| compound | symmetry | functional | result |
|---|---|---|---|
| monoclinic Cu₂NpCl₆ | P2₁/c | r2SCAN+U+rVV10 | n(Cu 3d) per atom summed over filled states 9.8; occupied Cu 3d band center relative to the valence band maximum -1.35 eV; n(Np 6d) per atom summed over filled states 2.1; n(Np 5f) per atom summed over filled states 3.9; occupied Np 5f band center relative to the valence band maximum -0.90 eV; n(Cl 3p) per atom summed over filled states 5.4 |
| orthorhombic Y₄Sb₃Se | Cmmm | r2SCAN+rVV10 | n(Y 4d) per atom summed over filled states 2.0; E_F-referenced center of mass of the occupied Y 4d partial DOS -3.27 eV; n(Sb 5s) per atom summed over filled states 1.5; E_F-referenced center of mass of the occupied Sb 5s partial DOS -9.76 eV; n(Sb 5p) per atom summed over filled states 3.9; E_F-referenced center of mass of the occupied Sb 5p partial DOS -2.87 eV |
| tetragonal RhPd₄Cu₅ | P4/mmm | DFT-r2SCAN | n(Rh 4d) per atom summed over filled states 8.4; E_F-referenced center of mass of the occupied Rh 4d partial DOS -2.48 eV; n(Pd 4d) per atom summed over filled states 9.5; E_F-referenced center of mass of the occupied Pd 4d partial DOS -2.51 eV; n(Cu 3d) per atom summed over filled states 9.7; E_F-referenced center of mass of the occupied Cu 3d partial DOS -2.18 eV |
| tetragonal Sc₂Mg₂CuAuZn₂ | P4̄m2 | DFT-r2SCAN | n(Zn 3d) per atom summed over filled states 10; E_F-referenced center of mass of the occupied Zn 3d partial DOS -7.43 eV |
| monoclinic C₁₀H₁₈O₂ | C2 | r2SCAN+rVV10 | n(C 2p) per atom summed over filled states 3.0; occupied C 2p band center relative to the valence band maximum -4.43 eV; n(H 1s) per atom summed over filled states 0.7; occupied H 1s band center relative to the valence band maximum -5.05 eV; n(O 2p) per atom summed over filled states 4.8; occupied O 2p band center relative to the valence band maximum -3.70 eV |
| orthorhombic LaCo₂In | Pmma | DFT-r2SCAN | n(In 5s) per atom summed over filled states 1.2; E_F-referenced center of mass of the occupied In 5s partial DOS -5.79 eV; n(In 5p) per atom summed over filled states 2.2; E_F-referenced center of mass of the occupied In 5p partial DOS -2.19 eV |
| Ca2TiSn2O8 | C2/m | DFT-r2SCAN | n(O 2p) per atom summed over filled states 5.1; occupied O 2p band center relative to the valence band maximum -1.74 eV |
| orthorhombic Bi₄Ti₃O₁₂ | Aea2 | DFT-r2SCAN | n(Bi 6s) per atom summed over filled states 1.8; occupied Bi 6s band center relative to the valence band maximum -8.20 eV; n(Bi 6p) per atom summed over filled states 1.3; occupied Bi 6p band center relative to the valence band maximum -3.57 eV; n(Ti 3d) per atom summed over filled states 2.0; occupied Ti 3d band center relative to the valence band maximum -3.19 eV |